CoFe<sub>2</sub>Mn (Imm2, no. 44), (010) surface, slab thickness = 6.0 Å
functional: GGA-PBE
mean distance to the nearest neighbour: 2.419 Å
distance between the film's outermost nuclei: 4.325 Å
shortest distance between two atoms: 2.392 Å

Bi<sub>2</sub>Ni<sub>3</sub>Sn<sub>2</sub> (C2/m, no. 12), (110) surface, slab thickness = 3.9 Å
functional: GGA-PBEsol
mean distance to the nearest neighbour: 2.509 Å
distance between the film's outermost nuclei: 3.184 Å
shortest distance between two atoms: 2.482 Å

CGeSi<sub>2</sub> (P3m1, no. 156), (11-20) surface, slab thickness = 8.7 Å
functional: GGA-PBE
mean distance to the nearest neighbour: 2.020 Å
distance between the film's outermost nuclei: 8.425 Å
shortest distance between two atoms: 1.831 Å

AgAu, slab model of the (11-20) surface, thickness ≈ 9 Å, indexed as {110} in the underlying cubic cell, Pd substituted for the outermost Ag
functional: GGA-PBE
mean distance to the nearest neighbour: 2.796 Å
height between the outermost atoms: 6.999 Å
distance from a replaced site to the nearest atom of the rest of the film: 2.751 Å